Calculated properties

We ran r2SCAN on Zr₂AuAl₂ in P4/mbm and found that its reflectance (450 nm) is 52 %, its reflectance (550 nm) is 50 %, its reflectance (633 nm) is 51 % and its reflectance (650 nm) is 51 %. We ran r2SCAN on Ta₂Ru₃Pt₂ in C2/m and found that its reflectance (450 nm) is 57 %, its reflectance (550 nm) is 59 %, its reflectance (633 nm) is 59 % and its reflectance (650 nm) is 60 %. When HfTiN in C2/m is calculated with r2SCAN, the reflectance (450 nm) is 42 %, the reflectance (550 nm) is 44 %, the reflectance (633 nm) is 47 % and the reflectance (650 nm) is 47 %. We ran r2SCAN on Ni₄Cu in I4/m and found that its reflectance (450 nm) is 65 %, its reflectance (550 nm) is 69 %, its reflectance (633 nm) is 71 % and its reflectance (650 nm) is 71 %. When In₃SnBi in C2/m is calculated with r2SCAN+rVV10, the reflectance (450 nm) is 85 %, the reflectance (550 nm) is 85 %, the reflectance (633 nm) is 84 % and the reflectance (650 nm) is 84 %. We ran r2SCAN on Y4CoB14 in P4/mnc and found that its reflectance (450 nm) is 36 %, its reflectance (550 nm) is 44 %, its reflectance (633 nm) is 44 % and its reflectance (650 nm) is 45 %. When DyZn in Pm-3m is calculated with r2SCAN, the reflectance (450 nm) is 49 %, the reflectance (550 nm) is 51 %, the reflectance (633 nm) is 51 % and the reflectance (650 nm) is 51 %. When Zr₄C₃N in R3̄m is calculated with r2SCAN, the reflectance (450 nm) is 38 %, the reflectance (550 nm) is 38 %, the reflectance (633 nm) is 31 % and the reflectance (650 nm) is 29 %. When AcZnAl₃ in I4mm is calculated with r2SCAN, the reflectance (450 nm) is 62 %, the reflectance (550 nm) is 60 %, the reflectance (633 nm) is 59 % and the reflectance (650 nm) is 59 %. We ran r2SCAN on Ca₃RhZn₃ in C2/m and found that its reflectance (450 nm) is 57 %, its reflectance (550 nm) is 59 %, its reflectance (633 nm) is 62 % and its reflectance (650 nm) is 62 %. We ran r2SCAN on Mg₂Pd₃Ag in Cmmm and found that its reflectance (450 nm) is 55 %, its reflectance (550 nm) is 58 %, its reflectance (633 nm) is 62 % and its reflectance (650 nm) is 63 %. We ran r2SCAN on CaMnCoC₂ in I4̄m2 and found that its reflectance (450 nm) is 40 %, its reflectance (550 nm) is 39 %, its reflectance (633 nm) is 38 % and its reflectance (650 nm) is 40 %. We ran r2SCAN+rVV10 on Bi9I2 in P21/m and found that its reflectance (450 nm) is 64 %, its reflectance (550 nm) is 57 %, its reflectance (633 nm) is 54 % and its reflectance (650 nm) is 53 %. We ran r2SCAN on Mg₂InSn₂ in P4/mbm and found that its reflectance (450 nm) is 71 %, its reflectance (550 nm) is 80 %, its reflectance (633 nm) is 82 % and its reflectance (650 nm) is 81 %. We ran r2SCAN on La₃Ir₂Cu₂Si₄ in Immm and found that its reflectance (450 nm) is 40 %, its reflectance (550 nm) is 45 %, its reflectance (633 nm) is 46 % and its reflectance (650 nm) is 46 %. We ran r2SCAN on CuGe₃P₄ in Pmn2₁ and found that its reflectance (450 nm) is 46 %, its reflectance (550 nm) is 42 %, its reflectance (633 nm) is 38 % and its reflectance (650 nm) is 37 %.